Simulation summary

## NaPuCO₅ (#194), biaxial ε∥ = +1.2%, (112̄0) plane
DFT (r2SCAN) results
V/N: 13.0 Å^3/atom

## Mn₄Ru₃Al (#71)
DFT (PBEsol) results
V/N: 12.5 Å^3/atom

## Pb₃Be₂S₅ (#160)
r2SCAN+rVV10 results
V/N: 22.0 Å^3/atom

## Sn₆GeSi₅ (#156), biaxial ε∥ = +1.5%, (112̄0) plane
DFT (PBEsol) results
V/N: 27.5 Å^3/atom